Formula & Space group & System & Method & Remark & Result \\
\hline
RhAl(110) slab with one In atom substituted at the Rh site 4.3 Å below its Al/Rh-terminated surface & - & - & rev-vdW-DF2 & - & z(In) − z(top atoms of clean surface) -4.23 angstrom; shift of In from its lattice site 0.11 angstrom; closest indium–aluminum contact distance 2.71 angstrom; closest indium–rhodium contact distance 2.86 angstrom; Bader effective charge of In -0.30 e; largest atomic displacement in the host lattice 0.24 angstrom \\
an isolated pair of neutral Pd and Hg atoms & - & lowest electronic state found, relative to the separate atoms & scalar-relativistic CCSD(T) & not checked against measurements & pair interaction energy at an interatomic distance of 1.5 Å 35.70 eV; pair interaction energy at an interatomic distance of 1.6 Å 22.89 eV; pair interaction energy at an interatomic distance of 1.8 Å 8.735 eV; pair interaction energy at an interatomic distance of 2 Å 2.710 eV; pair interaction energy at an interatomic distance of 2.2 Å 0.325 eV; pair interaction energy at an interatomic distance of 2.4 Å -0.480 eV \\
bare Ru(0001) & - & reaction Hf(NMe2)4 → C8H23HfN4* + H* (by C-H scission; Hf(NMe2)4 = tetrakis(dimethylamido)hafnium) at a full inhibitor layer of pivalic acid (bound by tBuCOOH → C5H9O2* + ½ H2; 3.8 per nm²), 1.57 nm² cell, gas at 10 Pa & transition-state theory on optB88-vdW//r²SCAN+rVV10 & not checked against measurements; with estimated vibrations & Arrhenius activation energy of the surface reaction starting from the adsorbed state at 250 °C 1.40 eV; log10[k(250 °C)/s⁻¹] for the adsorbed precursor state reacting -4.9; base-10 logarithm of the reverse rate coefficient in s⁻¹ at 250 °C 7.6; log10 of the reactive sticking probability at 250 °C -16.7 \\
N₂* → 2 N* on F-precovered Ir(111) (13.6 F/nm²) & - & 1.03 nm² of surface per periodic cell & optB88-vdW//rev-vdW-DF2 & not checked against measurements & reaction energy E_rxn, non-interacting separate adsorbates 2.85 eV \\
the reaction Ni(tmeda)Cl2* → Ni(tmeda)Cl* + Cl* on Al/Ni-terminated NiAl(110) & - & tmeda: tetramethylethylenediamine & optB88-vdW//rev-vdW-DF2 & this method puts whole depositions too far uphill & reaction energy E_rxn, non-interacting separate adsorbates -0.89 eV \\
isolated neutral H–Ge diatomic system & - & energetically lowest electronic state obtained & scalar-relativistic r²SCAN & - & E_HOMO at R = 0.05 Å -6.23 eV; E_HOMO at R = 0.07 Å -6.20 eV; E_HOMO at R = 0.1 Å -6.17 eV; E_HOMO at R = 0.125 Å -6.15 eV; E_HOMO at R = 0.15 Å -6.11 eV; E_HOMO at R = 0.2 Å -6.06 eV \\
gas-phase reaction HfCp2(OEt)2 → HfCp2(OEt) + OEt & - & - & a collision-limit estimate on CCSD(T)//PBE0-D3(BJ) & not checked against measurements & log₁₀ of the upper-bound high-pressure-limit rate coefficient in s⁻¹ at 200 °C -26.8; log₁₀ of the upper-bound high-pressure-limit rate coefficient in s⁻¹ at 300 °C -18.4; log₁₀ of the upper-bound high-pressure-limit rate coefficient in s⁻¹ at 400 °C -12.6 \\
a free-standing (110) film of 8 cation layers cut from polar orthorhombic (Pca21) Hf0.5Zr0.5O2 & - & polar axis c, Hf and Zr in alternate planes, with 5 H2O taken up on each face per 37 Å² cell & r²SCAN+rVV10 & the same calculation in HSE06 missed its lab check; some molecules are loosely bound and turn easily; sensitive to the arrangement of H; the k-mesh can miss a band edge & bulk-referenced ionization potential (average of the two surfaces) 5.75 eV \\
excess Au atom in non-crystalline Ru₅₀Ta₅₀ & - & initial guess: largest voids, structure relaxed, mean across sites & RPBE on r²SCAN geometries & not checked against measurements; a learned potential made the glass & solution energy relative to bulk Au 0.54 eV; formation energy of the saddle-point configuration of the lowest-barrier hop, with μ_Au = E(bulk Au) 1.88 eV \\
bare NiSi (010) substrate (Pnma axes, b < a, c) & - & C atom (bonded to O and Co; one of 2 alike) of intact adsorbed Co(CO)3(NO), coverage = 0.89/nm2 & r²SCAN on r²SCAN+rVV10 geometries & the thin slab distorts; the surface is metastable, as it has a lower form; partly dissociated, with a bond stretched by over 18%; a bond of the surface opens & ground-state Bader charge of C 0.97 e; q_Bader(C) with the core hole (hole charge included) 0.35 e; gain in QTAIM electron population of the adsorbate due to the core hole (exaggerates the charge transfer) 0.89; range of initial-state C 1s core-level shifts among like atoms (max − min) 0.07 eV \\
zinc-blende GaAs & - & vacant gallium site, charge -2, spin 1/2, about C3v symmetry, nucleus: Ga with 4 As at 2.44 to 2.49 Å, 5.97 Å from the atom with the most spin, mean of 3 alike & r²SCAN on HSE06 geometries & sensitive to the k-mesh & site spin magnetisation (Voronoi-cell integration) 0.015 electrons \\
IrF6 adsorbed on Si-terminated IrSi(011) (axes b < a < c) & - & - & r²SCAN+rVV10//rev-vdW-DF2 & the same calculation in rev-vdW-DF2 missed its lab check & ΔE_ads (negative for stable adsorption) -4.87 eV; formation energy referenced to solid Ir and gas-phase HF and H₂ 1.03 eV \\
CH₃CH* + O* → CH₃C* + OH* step on the (111) surface of Cu & - & - & harmonic transition-state theory on r²SCAN+rVV10//rev-vdW-DF2 & the same calculation in rev-vdW-DF2 missed its lab check on barriers & log10(k_f/s⁻¹) at 200 °C, per site at unit coverages 3.7; log10(k_f/s⁻¹) at 300 °C, per site at unit coverages 5.4; log10(k_f/s⁻¹) at 400 °C, per site at unit coverages 6.6; log10 of the site-normalized backward rate constant in s⁻¹ at unit coverages, 300 °C 1.6 \\
4H-SiC & P63mc & Sr on C's site, on the 2a site with 4 Si neighbours at a mean 1.89 Å, with the pure elements as reservoirs & HSE06 & not checked against measurements & ΔE_f(q = +4) with the Fermi energy at the VBM 5.69 eV; ΔE_f(q = +3) with the Fermi energy at the VBM 6.28 eV; ΔE_f(q = -1) with the Fermi energy at the VBM 15.12 eV \\
HCl on H-terminated diamond(100)-(2×1), one H per dimer atom & - & not dissociated, surface concentration 0.99E14 cm-2 & rev-vdW-DF2//r²SCAN+rVV10 & not checked against measurements & binding energy to the surface (negative if bound) -0.14 eV \\
O-vacancy defect near the interface of an amorphous SiO₂ film on amorphous InGaZnO₄ & - & 1.2 Å into the amorphous InGaZnO4 from interface 2, total charge +1, reaction: H in the O vacancy → the vacancy + H on a nearby anion & HISS + transition-state theory with a kT/h prefactor & one path at one site in one model; the products have a lower arrangement; not checked against measurements & base-10 logarithm of the reverse rate constant (s⁻¹) including zero-point energy at 125 °C 3.7; base-10 logarithm of the reverse rate constant (s⁻¹) including zero-point energy at 400 °C 7.7 \\
Σ33 (225)[1-10] symmetric tilt grain boundary in fcc Rh & - & - & PBEsol + Landauer transport & the same calculation in r2SCAN missed its lab check; a lower structure may exist & area-normalized resistance 0.402 fΩ m²; 1 − T̄ (T̄ = mean electron transmission probability) 48.4 %; ballistic Landauer conductance per unit area 1.203 ×10¹⁵ S/m² \\
ordered Ga₀.₂₅Al₀.₇₅P & P4̄3m, #215 & erbium on the aluminum site, atomically ordered alloy, growth limit most favourable to defect formation, erbium and aluminum chemical potentials of -2.61 and -0.44 eV, respectively, measured from the elements & r²SCAN with HSE06 band edges & the defect may not keep this charge in a larger cell; the guest's 4f shell is frozen; not checked against measurements & ΔE_f(q = +1) with the Fermi energy at the VBM 2.65 eV; ΔE_f(q = -1) with the Fermi energy at the VBM 4.96 eV \\
reaction 8/3 Ti(CH3)Cl3(g) + 10/3 Al(CH3)3(g) → TiAl2(s) + 5/3 TiCl4(g) + 4/3 Al(CH3)2Cl(g) + 10 CH3(g) & - & - & ωB97M-V with measured sublimation enthalpies and rev-vdW-DF2's formation energy of the solid & this method missed its lab check & reaction enthalpy at 298 K 15.70 eV \\
gaseous Ge(OEt)3⁻ & - & singlet, anion of: triethoxogermanium & ωB97X-D3(BJ) & - & zero-point energy 5.714 eV \\
Al2Y & Fd-3m & interstitial Cl & RPBE & not checked against measurements & formation energy relative to the most stable Cl site in the extreme Al-rich limit, where a native defect has zero formation energy 2.41 eV; formation energy relative to the most stable Cl site in the extreme Y-rich limit, where a native defect has zero formation energy 1.63 eV; formation energy above that of the most favorable Cl site, for chemical potentials at the middle of their allowed range 1.24 eV \\
molecular O₂ trapped interstitially in an amorphous In/Ga/Zn oxide, In:Ga:Zn = 2:1:1 & - & mean across sites adjacent to voids & r2SCAN & a learned potential made the glass; not checked against measurements, and a related check on crystals missed & (2-/0) thermodynamic transition level below the conduction band edge 0.38 eV; (-/0) thermodynamic transition level below the conduction band edge 0.40 eV; (2-/-) thermodynamic transition level below the conduction band edge 0.36 eV \\
germanium (100) surface in the 2×1 reconstruction with one chlorine atom at each end of every dimer & - & etch step (*Ge)2(*GeCl)GeCl + H2O(g) + H2O(g) → (*Ge)2(*GeCl)Ge(OH) + HCl(g) + H2O(g) (H2O replacing Cl, with a second H2O as the proton's relay), computational cell spanning 1.28 nm² in the surface plane & r²SCAN+rVV10 & the saddle may be that of another motion & ZPE correction to the activation energy from the adsorbed state -0.06 eV; vibrational zero-point correction to the saddle-point energy relative to the infinitely separated reactants 0.09 eV \\
c-In₂O₃ & - & complex of germanium on the indium site and nitrogen on the oxygen site, charge +1, spin 1/2, on the In site with 6 O at a mean 2.18 Å, about C1 symmetry, nucleus: In with 5 O at 2.14 to 2.22 Å and 1 N at 2.21 Å, 2.21 Å from the atom with the most spin & DD-PBE0 on HSE06 geometries & this charge is never the stable one; the isotropic part lacks core polarization & ¹¹⁵In isotropic hyperfine constant -155 MHz; b(¹¹⁵In) (A∥ = a + 2b) -0.97 MHz \\
adatom of tantalum on the (211)-oriented surface of CuAl₂-type Ta₂Si terminated by silicon atoms & - & bulk-terminated surface & r2SCAN & not checked against measurements; its lowest form is Ta on Si's site plus Si adatom; may include the magnetism of the slab's underside; another, rearranged cut of this plane is lower; this ideal face wouldn't be stable in equilibrium & attempt frequency ν_0 (Vineyard) along [1̄11] 13 THz; absolute value of the imaginary vibrational frequency at the transition state, along [1̄11] 0.8 THz \\
cyclo[CCHCHCHCH] adsorbed on Si-terminated CoSi2(111) precovered with 2.0 Co(Cp) per nm² & - & 1.49 nm² of surface per periodic cell & rev-vdW-DF2 & this method missed its lab check on clean surfaces & E_f (vs. CH₄(g), H₂(g)) 5.75 eV \\
Co & P6₃/mmc, #194 & substrate-free layer, 0.64 nm thick, parallel to the (101̄0) plane, 6-atomic-layer slab, Co termination on both sides, each cut 0.71 Å above the adjacent layer, 300 K, current ∥ [12̄10] & RPBE on rescaled PBEsol geometries & not checked against measurements & ballistic conductance divided by width (G_b/W) 10.1 G₀/nm; ballistic conductance normalised to cross-sectional area 1.20 ×10¹⁵ S/m²; area-normalized ballistic conductance relative to bulk 1.12; conductivity relative to bulk at the same constant relaxation time 1.21; relative contribution of the majority spin channel to the total ballistic conductance 46 % \\
Ta(CH₃)I₄* + H* → TaI₄* + CH₄* on Al-terminated Al₃Ta(110) & - & - & RPBE//rev-vdW-DF2 & this method puts whole depositions too far uphill & reaction energy E_rxn, non-interacting separate adsorbates -1.71 eV \\
wurtzite AlN with Mg on 8.33% of the cation sites and Ti on 8.33% of the cation sites & - & (0001) film at 0% biaxial strain, one quasi-random Al40Mg4Ti4N48 cell, single domain & r2SCAN & not checked against measurements & piezoelectric tensor element e33 1.77 C/m2; piezoelectric tensor element e31 -0.57 C/m2; piezoelectric tensor element e15 -0.25 C/m2; clamped-film piezoelectric coefficient e31,f -1.22 C/m2 \\
gaseous isopropoxodimethylaluminium (AlMe2(OiPr)) & - & C atom (bonded to 3 H and C; one of 2 alike), isolated molecule & r²SCAN+rVV10 & - & internuclear distance of the carbon-hydrogen bond 1.09 angstrom; r(C-C) 1.52 angstrom \\
Si(100)-(2×1), with one Br on each dimer atom & - & etch step (*Si)2SiBr2 + Br(g) → (*Si)SiBr3 + *Si• (Br• breaking the Si-Si back bond; once the site has reacted with 1 Br2), 1.18 nm² cell & rev-vdW-DF2//r²SCAN+rVV10 & not checked against measurements; includes the strain of a crowded layer; its electronic state is in doubt; one ligand starts as a bridge to another atom; other bonds change too; without the halogen atom's spin-orbit coupling & initial-state adsorption energy E_ads (negative values indicate binding) -0.52 eV \\
TiN(111) with a full layer of O in place of the next N layer, with adsorbed SiH₃(NiPr₂) & - & not dissociated, surface concentration 1.08E14 cm-2 & r²SCAN+rVV10 & not checked against measurements; an idealized termination; at best metastable, as a reacted form is lower in r2SCAN+rVV10; a bond of the surface opens & binding energy to the surface (negative if bound) -0.87 eV \\